First-principles data

crystal & symmetry & case & theory & remark & ²⁷Al Fermi contact coupling A_iso [MHz] & ²⁷Al dipolar hyperfine coupling b (A∥ = a_iso + 2b) [MHz] \\
\hline
α-Al2O3 & R-3c & N on O's site next to N on O's site, charge +1, spin 1/2, about C1 symmetry, nucleus: Al with 5 O at 1.85 to 1.97 Å and 1 N at 2.04 Å, 2.04 Å from the atom with the most spin & HSE & the isotropic part lacks core polarization & -9.56 & 1.59 \\
wurtzite AlN & P63mc & N on Al's site, charge +3, spin 1/2, about Cs symmetry, nucleus: Al with 4 N at 1.88 to 1.91 Å, 4.77 Å from the atom with the most spin, mean of 2 alike & DD-PBE0 on HSE06 geometries & the isotropic part lacks core polarization & 1.12 & 0.22 \\